First-principles data

Sc on a lattice site in cubic tantalum (Ta) [Im-3m, cubic] was studied in PBEsol on r2SCAN geometries (remark: not checked against measurements), where its E_sol(Sc) vs. bulk Sc equals 0.88 eV. Within PBEsol on r2SCAN geometries, a single Mo interstitial in amorphous SiOₓ, x = 1.75 (+1 charge state, Fermi level at the middle of the gap, averaged over supercells using the most stable site in each) (remark: not checked against measurements; the glass is a bond-switching model) is found to have an E_sol vs. bulk Mo of 5.89 eV and an E_sol (ref. free Mo atom) of -1.22 eV. Cu on Al's site in RhAl [Pm-3m] (rich limits set by the pure elements or spontaneous vacancies, ignoring other compounds) was studied in RPBE on r2SCAN geometries (remark: not checked against measurements), where its Cu impurity formation energy in the Rh-rich limit, referenced to bulk Cu equals -0.59 eV and its Cu impurity formation energy in the Al-rich limit, referenced to bulk Cu equals 1.00 eV. Within optB86b-vdW on r2SCAN geometries, N-site Ir in trigonal diniobium nitride (Nb₂N) [P-31m, trigonal] (most stable of the symmetry-inequivalent sites) (remark: not checked against measurements) is found to have a defect formation energy of dissolved Ir, chemical potentials set by bulk Ir and N₂ of 6.81 eV. molybdenum interstitial in amorphous TeO₂ (charge state q = 0, lowest-energy site per supercell, averaged over supercells) was studied in DD-PBE0 on r2SCAN geometries (remark: not checked against measurements; a learned potential made the glass), where its E_sol (ref. free Mo atom) equals -6.74 eV. One H2 molecule in a-Na₂Si₂O₅ (most stable site in a single supercell, center 2.57 Å from the nearest unperturbed host atom, shortest guest–host distance d(H–Na) = 2.51 Å) was studied in rev-vdW-DF2 on r2SCAN+rVV10 geometries (remark: not checked against measurements; a learned potential made the glass), where its binding energy of the dissolved species in the host (free gas as zero, negative if bound) equals -0.16 eV. Mo-site Ag in orthorhombic dimolybdenum carbide (Mo₂C) [Pbcn, orthorhombic] (Δμ_i ≤ 0 and vacancy E_f ≥ 0 as the only bounds on the rich limits, no limits from other compounds) was studied in PBEsol on r2SCAN geometries (remark: not checked against measurements), where its Ag impurity formation energy in the Mo-rich limit, referenced to bulk Ag equals 2.87 eV and its Ag impurity formation energy in the C-rich limit, referenced to bulk Ag equals 2.57 eV. Mo-site Nb in cubic trimolybdenum silicide (Mo₃Si) [Pm-3n, cubic] (Δμ_i ≤ 0 and vacancy E_f ≥ 0 as the only bounds on the rich limits, no limits from other compounds) was studied in RPBE on r2SCAN geometries (remark: not checked against measurements), where its Nb impurity formation energy in the Mo-rich limit, referenced to bulk Nb equals -0.33 eV and its Nb impurity formation energy in the Si-rich limit, referenced to bulk Nb equals -0.74 eV. Within optB86b-vdW on r2SCAN geometries, the Rh interstitial in hexagonal tantalum nitride (TaN) [P-6m2, hexagonal] (remark: not checked against measurements) is found to have an E_sol(Rh) vs. bulk Rh of 10.84 eV. Within optB86b-vdW on r2SCAN geometries, Co-site Cr in cubic cobalt disilicide (CoSi₂) [Fm-3m, cubic] (Δμ_i ≤ 0 and vacancy E_f ≥ 0 as the only bounds on the rich limits, no limits from other compounds) (remark: not checked against measurements) is found to have a Cr impurity formation energy in the Co-rich limit, referenced to bulk Cr of 2.46 eV and a Cr impurity formation energy in the Si-rich limit, referenced to bulk Cr of 1.12 eV. Within PBEsol on r2SCAN geometries, Ti-site vanadium in tetragonal dititanium nitride (Ti₂N) [P4₂/mnm, tetragonal] (remark: not checked against measurements) is found to have a solution energy of V relative to bulk V and bulk Ti of 0.64 eV. N-site Ag in tetragonal Ta₄N₃ [I4/mmm, tetragonal] (rocksalt superstructure with ordered vacancies, minimum over the inequivalent sites) was studied in r2SCAN meta-GGA (remark: not checked against measurements; the ideal crystal is unstable in this method), where its defect formation energy of dissolved Ag, chemical potentials set by bulk Ag and N₂ equals 8.84 eV. Al-site Pd in hexagonal vanadium aluminum carbide (V₂AlC) [P6₃/mmc, hexagonal] was studied in optB86b-vdW on r2SCAN geometries (remark: not checked against measurements), where its solution energy of Pd relative to bulk Pd and bulk Al equals 0.19 eV. Al-site Os in cubic scandium trialuminide (Al₃Sc) [Pm-3m, cubic] was studied in r2SCAN meta-GGA (remark: not checked against measurements), where its solution energy of Os relative to bulk Os and bulk Al equals -0.23 eV. The Ir interstitial in cubic tungsten mononitride (WN) [Pm-3m, cubic] was studied in r2SCAN meta-GGA (remark: not checked against measurements; it pushes an atom of W off its site), where its E_sol(Ir) vs. bulk Ir equals 3.02 eV. He at a vacancy trap on the Co sublattice of cubic cobalt aluminide (CoAl) [Pm-3m, cubic] (He adjacent to 8 Al and 6 Co, E_f(vacancy) included, reference states: He gas for the solute, pure Co for the removed atom) was studied in r2SCAN meta-GGA (remark: not checked against measurements; run without spin, though r2SCAN would give the crystal moments), where its heat of solution without zero-point correction equals 3.14 eV and its solution energy E_sol including zero-point energy equals 3.24 eV. Ca on Ti's site in Ti5Si3 [P63/mcm] (the lowest of the inequivalent sites, rich limits set by the pure elements or spontaneous vacancies, ignoring other compounds) was studied in r2SCAN meta-GGA (remark: not checked against measurements), where its Ca impurity formation energy in the Ti-rich limit, referenced to bulk Ca equals 2.09 eV and its Ca impurity formation energy in the Si-rich limit, referenced to bulk Ca equals 0.79 eV. Ag on Al's site in NbAl3 [I4/mmm] (the lowest of the inequivalent sites) was studied in PBEsol on r2SCAN geometries (remark: not checked against measurements), where its solution energy of Ag relative to bulk Ag and bulk Al equals 0.86 eV. Hf-site Zn in hexagonal hafnium diboride (HfB₂) [P6/mmm, hexagonal] (Δμ_i ≤ 0 and vacancy E_f ≥ 0 as the only bounds on the rich limits, no limits from other compounds) was studied in PBEsol on r2SCAN geometries (remark: not checked against measurements; may not be converged with the cell's size), where its Zn impurity formation energy in the Hf-rich limit, referenced to bulk Zn equals 4.73 eV and its Zn impurity formation energy in the B-rich limit, referenced to bulk Zn equals 1.50 eV. Within PBEsol on r2SCAN geometries, Ru-site Sc in cubic ruthenium monosilicide (RuSi) [Pm-3m, cubic] (remark: not checked against measurements; may not be converged with the cell's size) is found to have a solution energy of Sc relative to bulk Sc and bulk Ru of 1.87 eV. Within PBEsol on r2SCAN geometries, Ti-site Sc in cubic RuTi [Pm-3m, cubic] (Δμ_i ≤ 0 and vacancy E_f ≥ 0 as the only bounds on the rich limits, no limits from other compounds) (remark: not checked against measurements) is found to have a Sc impurity formation energy in the Ru-rich limit, referenced to bulk Sc of -1.23 eV and a Sc impurity formation energy in the Ti-rich limit, referenced to bulk Sc of 0.28 eV. I at a vacancy trap on the Si sublattice of orthorhombic titanium disilicide (TiSi₂) [Cmcm, orthorhombic] (most favorable of the nonequivalent Si sites, I surrounded by 4 Ti and 8 Si, counting the cost of creating the vacancy, I supplied by HI with H₂ evolution, Si chemical potential from its elemental phase) was studied in r2SCAN meta-GGA (remark: not checked against measurements), where its heat of solution without zero-point correction equals 4.31 eV and its solution energy E_sol including zero-point energy equals 4.33 eV. an extra Sc atom in porous organosilicate glass (SiCOH) with two methyl groups to three Si (charge 0, mean over cells' lowest sites) was studied in PBEsol on r2SCAN geometries (remark: not checked against measurements; the glass is a bond-switching model), where its E_sol vs. bulk Sc equals 1.15 eV and its E_sol (ref. free Sc atom) equals -3.38 eV. Within DD-PBE0 on r2SCAN geometries, tantalum interstitial in amorphous SiO₂ (+3 charge state, Fermi level at the middle of the gap, averaged over supercells using the most stable site in each) (remark: not checked against measurements; a learned potential made the glass) is found to have an E_sol (ref. free Ta atom) of -2.21 eV.